DFT results

Q: What does DFT (r2SCAN) give for MoWTe₄ (space group Amm2) (remark: doubtful)?
A: The electron effective mass is 0.53 m_e.

Task: estimate the DFT (r2SCAN) result for SnSi₃Te₈ (space group C2).
Answer: electron effective mass 0.51 m_e

Q: What does DFT (PBEsol) give for ScCuBe₂Te₄ (space group I4̄2m)?
A: The electron effective mass is 0.75 m_e.

Task: estimate the r2SCAN+D3(BJ) result for C₇H₄BrNS (space group P2₁) (under 3 GPa).
Answer: electron effective mass 1.54 m_e

Task: estimate the TASK result for CoZnCsH₆ (space group P312).
Answer: electron effective mass 0.84 m_e

Q: What does DFT (r2SCAN) give for Sr4Zr3O10 (space group I4/mmm)?
A: The electron effective mass is 0.54 m_e.

Q: What does AM05 give for Cd5HgSSe5 (space group P3m1)?
A: The electron effective mass is 0.05 m_e.

Q: What does r2SCAN+D3(BJ) give for AlGaSe₂ (space group P6̄m2)?
A: The electron effective mass is 0.57 m_e.